First-principles data

At the r2SCAN meta-GGA level, YFe4P2 [P42/mnm] shows a formation energy of -0.64 eV/atom.
At the r2SCAN meta-GGA level, CoAl$_3$ [Pnma] shows a formation energy of -0.35 eV/atom. In experiments on CoAl3 (phase not stated), the formation enthalpy is -36.4 kcal/mol (298 K).
At the r²SCAN+rVV10 level, Ti$_{14}$SnV$_8$CH$_3$Se$_{42}$ [R3] shows a formation energy of -1.06 eV/atom.
At the HSE06 hybrid DFT level, ordered Ga$_{0.75}$Al$_{1.25}$O$_3$ [C2/m] shows a formation energy of -2.69 eV/atom.
According to HSE06 hybrid DFT, Li$_4$MgO$_3$ [Ibca] has a formation energy of -2.09 eV/atom.
At the r2SCAN meta-GGA level, CoRh$_3$ [P6$_3$/mmc] shows a formation energy of 0.00 eV/atom.
According to r²SCAN+rVV10, ordered K$_{0.5}$Na$_{0.5}$ThMg$_2$P$_2$N [P4mm] has a formation energy of -1.18 eV/atom.
At the r2SCAN meta-GGA level, NaBiNi$_2$Te$_2$ [P6$_3$/mmc] shows a formation energy of -0.36 eV/atom.
According to r2SCAN meta-GGA, SrAg$_2$V$_4$O$_{12}$ [P4/nbm] has a formation energy of -2.33 eV/atom.
At the HSEsol level, magnesium sulphate [I$\bar{4}$] shows a formation energy of -2.09 eV/atom. Measurements on MgSO4 (orthorhombic) find a formation enthalpy of -1284.9 kJ/mol (298 K).
At the r²SCANh level, Lu2WO6 [P42/mnm] shows a formation energy of -3.21 eV/atom.
According to r2SCAN meta-GGA, Ag$_8$Al$_7$TcF$_{32}$ [P$\bar{1}$] has a formation energy of -2.82 eV/atom.
At the rev-vdW-DF2 level, KPtAsS$_2$ [P2$_1$] shows a formation energy of -0.71 eV/atom.
At the r²SCAN+rVV10 level, NaSbOF$_4$ [C2/c] shows a formation energy of -2.57 eV/atom.
According to r²SCAN+rVV10, Rb$_{15}$Ga(BF$_4$)Br$_{15}$ [R3m] has a formation energy of -2.11 eV/atom.
At the r²SCAN+rVV10 level, GdBi$_{16}$CrGe$_{14}$Te$_{48}$ [P31m] shows a formation energy of -0.22 eV/atom.
According to r²SCAN+rVV10, lead sulphide [Cmcm] has a formation energy of -0.65 eV/atom. In experiments on PbS (Fm-3m), the formation enthalpy is -98.32 kJ/mol (single crystal, 298.15 K).
At the r2SCAN meta-GGA level, Cu$_4$NiAl$_3$S$_8$ [P$\bar{4}$] shows a formation energy of -0.82 eV/atom.
At the HSE06 hybrid DFT level, CuGa$_2$O$_2$(PO$_4$) [C2] shows a formation energy of -1.85 eV/atom.
At the r2SCAN meta-GGA level, Hf4TlC2Bi3 [Amm2] shows a formation energy of -0.54 eV/atom.
At the r2SCAN meta-GGA level, Zr$_4$Ti$_7$SbO$_{24}$ [P1] shows a formation energy of -3.29 eV/atom.
According to r2SCAN meta-GGA, Ni$_5$Pt$_3$ [Cmmm] has a formation energy of -0.10 eV/atom.
According to r2SCAN meta-GGA, double perovskite Ba$_2$ScNbO$_6$ [Fm$\bar{3}$m] has a formation energy of -3.42 eV/atom.
At the HSE06+D3 level, CuC$_{12}$As$_4$N$_{12}$F$_{31}$ [P1] shows a formation energy of -1.24 eV/atom.